CsBaIrH6 (F-43m)
functional: HSE06
calculated smallest direct gap: 4.239 eV

Ag5F3Br2 (C2/m)
functional: HSEsol+SOC
calculated smallest direct gap: 1.405 eV